[PBEsol] Ca2WO5 (C2), (001) face, 10.7 Å film: ionization potential = 5.36 eV